{"formula": "ordered Ba0.8Ca0.2F2", "sg": "I4/m", "case": "holes", "xc": "r2SCAN+SOC", "remark": "The holes are so heavy that they may hop rather than move in bands, which the calculation assumes", "Seebeck coefficient at 600 K (doping 1e+18 per cm³) [μV/K]": 872, "Seebeck coefficient at 600 K (doping 1e+19 per cm³) [μV/K]": 674, "Seebeck coefficient at 600 K (doping 1e+20 per cm³) [μV/K]": 476, "Seebeck coefficient at 600 K (doping 1e+21 per cm³) [μV/K]": 277}
{"formula": "CuAlP2S6", "sg": "R3", "xc": "r2SCAN and r2SCAN+rVV10", "remark": "signs depend on the cell's orientation", "ions' part of the Pockels coefficient (r33) [pm/V]": 1.21, "ions' part of the Pockels coefficient (r22) [pm/V]": -0.12, "ions' part of the Pockels coefficient (r11) [pm/V]": 0.01, "ions' part of the Pockels coefficient (r51) [pm/V]": -0.10, "ions' part of the Pockels coefficient (r13) [pm/V]": -0.10, "ions' part of the Pockels coefficient (r41) [pm/V]": -0.02}
{"formula": "Y2Pt2In", "sg": "P4/mbm", "xc": "PBEsol+SOC", "superconducting gap [meV]": 0.28, "gap spread [%]": 41, "London penetration depth [nm]": 66, "coherence length [nm]": 190, "Sommerfeld coefficient with phonon enhancement [mJ/(K² mol of formula units)]": 14, "states of both spins at Fermi level [per eV per atom]": 0.74}
{"formula": "Sc2S3", "sg": "Pnma", "case": "at 300 K", "xc": "DFT (r2SCAN)", "frequency below which heat is carried in 100 nm grains (50%) [cm-1]": 82, "frequency below which heat is carried in 100 nm grains (90%) [cm-1]": 305}